Computed values

Compound & Symmetry & Case & Theory & Remark & Work function [eV] \\
\hline
Co$_{2}$Ga$_{3}$Ti$_{3}$ & P$\bar{6}$2m & (10$\bar{1}$0) face, 5.7 Å film & r²SCAN+rVV10 & - & 4.3 \\
ordered InAs$_{0.4}$Sb$_{0.6}$ & C2/m & (110) face, 7.8 Å film & HSE06 & doubtful & 4.4 \\
CaCu$_{4}$Zn$_{2}$ & - & (101) slab, about 8 Å thick (on the ordered crystal's own axes) & HSE06 & - & 4.2 \\
In$_{6}$PtSr$_{2}$ & P$\bar{3}$m1 & (10$\bar{1}$0) face, 5.7 Å film & r2SCAN & - & 2.8 \\
Zr6NO2 & Pnnm & (001) surface, 4.9 Å film & HSE06 & - & 3.0 \\
Mo$_{3}$Ti$_{2}$ & R$\bar{3}$m & (11$\bar{2}$0) face, 11.0 Å film & r²SCAN+SOC & - & 4.6 \\
C$_{3}$NbTi$_{2}$ & P$\bar{3}$m1 & (10$\bar{1}$0) face, 10.7 Å film & LDA & - & 4.2 \\
CaGeMg & Pnma & (100) face, 11.1 Å film & PBEsol & doubtful & 2.1 \\
CoTe$_{2}$ & C2/m & (110) face, 10.0 Å film & LDA & - & 5.0 \\
MgLaSn & P4/nmm & (100) surface, 18.4 Å film & HSE06 & - & 3.4 \\
TaPd2Cu & I4/mmm & (100) surface, 5.8 Å film & HSE06 & - & 4.8 \\
Cu$_{3}$Pd$_{2}$Y$_{2}$ & C2/m & (110) face, 7.7 Å film & LDA & - & 3.2 \\
Ta4Ru & I4/m & (100) surface, 10.8 Å film & mBEEF & - & 3.8 \\
AuNi$_{3}$Sb$_{8}$ & R$\bar{3}$ & (0001) face, 3.6 Å film & r²SCAN+rVV10 & - & 4.3 \\
Mg$_{2}$Rh & Cmcm & (110) face, 12.4 Å film & vdW-DF3-opt1 & - & 3.8 \\
Y4RuIr2 & R-3m & (0001) surface, 15.5 Å film & BLYP & - & 1.8 \\
AuPdSb$_{2}$Sn$_{6}$ & - & (100) slab, about 12 Å thick (on the ordered crystal's own axes), with Pb for the outermost Sn & BEEF-vdW & - & 3.9 \\
Ir$_{2}$SiZr & Cmcm & (001) face, 13.8 Å film & r2SCAN & - & 4.4 \\
Ag$_{2}$CuMg & - & (110) slab, about 11 Å thick, with Cd for the outermost Ag & LDA & doubtful & 4.1 \\
IrPdSnZn & I$\bar{4}$m2 & (100) face, 12.4 Å film & LDA & - & 4.5 \\
N$_{3}$VZr$_{2}$ & Immm & (010) face, 4.5 Å film & LDA & doubtful & 2.6 \\
MoSe$_{8}$Ti$_{2}$Zr & - & nanosheet & r2SCAN & - & 5.6 \\
GaSi$_{2}$Y$_{2}$ & Immm & (100) face, 4.0 Å film & r2SCAN & - & 3.4 \\
Cu$_{2}$Ir & P$\bar{3}$m1 & (0001) face, 18.8 Å film & PBEsol & - & 5.3 \\
V3Fe2 & P4/mmm & (101) surface, 11.2 Å film & r²SCAN+rVV10 & doubtful & 4.1 \\
Pd2Te2SeS & - & sheet & r²SCAN+D3(BJ) & doubtful & 6.1 \\
ordered In$_{0.75}$Al$_{0.25}$P & R$\bar{3}$m & (11$\bar{2}$0) face, 5.7 Å film & MS-PBEl & - & 4.7 \\
Co$_{3}$Cu & - & (11$\bar{2}$0) slab, about 7 Å thick ({110} on the underlying cubic axes), with Ag for the outermost Cu & AM05 & - & 3.9 \\
GeTi$_{2}$ & - & (10$\bar{1}$0) slab, about 12 Å thick & PBEsol & - & 4.1 \\
Au$_{2}$Ge$_{2}$ScY & P3m1 & (11$\bar{2}$0) face, 6.5 Å film & HSE06 & - & 4.3 \\
Ga$_{5}$IrSc$_{3}$ & P$\bar{6}$2m & (10$\bar{1}$0) face, 5.7 Å film & PBEsol & - & 3.8 \\
La$_{3}$N$_{2}$S & P$\bar{3}$m1 & (11$\bar{2}$0) face, 7.6 Å film & HSE06 & - & 2.6 \\